hybrid DFT (HSE06) predicts that interstitial H near the SiO2/Si(001) interface (within amorphous SiO2, 0.4 Å off interface 1, attached to 1 O in charge state q = +1, to 1 Si in charge state q = -1) (remark: one site in one model; a metastable level; its rebonding leaves an atom further out short of a bond; this method missed its lab check) has a thermodynamic transition level ε(+1/0) relative to the Si valence band maximum of 0.96 eV, an EC − Et (+1/0, Si) of 0.17 eV, a +1/0 trap level above the valence band edge of amorphous SiO2 of 4.56 eV, a trap level (+1/0) below EC of a-SiO2 of 2.91 eV, a thermodynamic transition level ε(0/-1) relative to the Si valence band maximum of 0.72 eV and an EC − Et (0/-1, Si) of 0.41 eV.